Computed values

1. In2Se3-oct/GeS van der Waals heterostructure: HSE06 with r²SCAN's spin-orbit shift (remark: unreliable, as it has next to no gap) theoretical bandgap of GeS 2.380 eV, theoretical bandgap of In2Se3-oct 1.504 eV
2. WSTe/MoSe2 van der Waals heterostructure: HSE06 with r²SCAN's spin-orbit shift theoretical bandgap of MoSe2 1.795 eV, theoretical bandgap of WSTe 1.649 eV
3. WTeSe/MoTeSe van der Waals heterostructure: HSE06 with r²SCAN's spin-orbit shift theoretical bandgap of MoTeSe 1.592 eV, theoretical bandgap of WTeSe 1.493 eV
4. GaSe on PdSe2: HSE06 with r²SCAN's spin-orbit shift theoretical bandgap of PdSe2 2.252 eV, theoretical bandgap of GaSe 2.983 eV